Computed values

Co2Fe (#160) by mBEEF => density of states within about 0.4 eV of the Fermi level 0.674 states/eV per atom, spin polarisation near the Fermi level -62.03 %, largest spin moment on one atom 3.045 μB
Ru2LaSi2N (#139), Ge substitutional on Si (GeSi), 10% Ge doping by DFT (PBEsol) => density of states within about 0.4 eV of the Fermi level 0.403 states/eV per atom
RbCl2 (#139), Se substitutional on Cl (SeCl) (6-fold site), substitution level 1/20 by DFT (PBEsol) => calculated widest gap near the Fermi level 1.718 eV
Co4FeGe, thin (100)-oriented layer, thickness t ≈ 15 Å (ordered-cell indices), Pt substitution at the outermost Co sites by DFT-LDA => magnetic moment 1.03 μB/atom
Pd2AuBi, (110) film, about 9 Å thick, with Ag for the outermost Au by DFT-LDA (remark: doubtful) => density of states within about 0.2 eV of the Fermi level 0.450 states/eV per atom
ordered Cd0.8Zn0.2Se0.2Te0.8 (#8) by PET-MAD-S 1.6 (machine-learned potential) (remark: without LO-TO splitting) => highest zone-center phonon 198 cm-1
(11-20) Ba2H3I surface (#164), film 11.1 angstroms in thickness by WC => electron affinity 1.32 eV
VMo3S6Se2 (#187), neutral Se vacancy defect (Va_{Se}), 36-atom supercell, referenced to the pure elements by SevenNet-l3i5 (machine-learned potential) (remark: doubtful: it includes the strain energy of another functional's geometry) => formation energy 1.24 eV
AlB3N3As (#6), neutral N vacancy defect (VN) (site 1 of 3), 32-atom supercell, referenced to the pure elements by r2SCAN meta-GGA => formation energy 3.03 eV
In3Sc4Mg (#51), neutral In vacancy defect (VIn) (site 3 of 3), 32 atoms per supercell by r2SCAN meta-GGA => mean outward shift of the defect site's first shell of neighbours -0.046 Å, largest shift of a host atom 0.256 Å
(110) AlAg2Ti surface (#123), film 6.3 angstroms in thickness by MACE-MPA-0 (machine-learned potential) => surface energy 1.13 J/m2
PdRb2H2 (#139) by DFT (PBEsol) => calculated band gap 1.05 eV
1T-ZrTe2 (P-3m1), Pt substituting for Zr, 1 in 9 by vdW-DF3-opt2 (remark: doubtful) => density of states within about 0.4 eV of the Fermi level 0.347 states/eV per atom
VTiO4 (#26) by LDA+U => largest spin moment on one atom 1.019 μB
(11-20) NiCo2PdGe2 surface (#156), film 6.0 angstroms in thickness by DFT (PBEsol) => mean distance to the nearest neighbour 2.393 Å, distance between the film's outermost nuclei 4.175 Å, shortest distance between two atoms 2.323 Å
RbClF (#139) by DFT (PBEsol) => electron effective mass 1.45 m_e